Crystal & System & Theory & B–F bond length at the defect [Å] \\
\hline
4H-carborundum & F_i–B_C complex, 4H polytype, charge state +2, point group Cs & RPBE at r2SCAN's lattice & 1.411 \\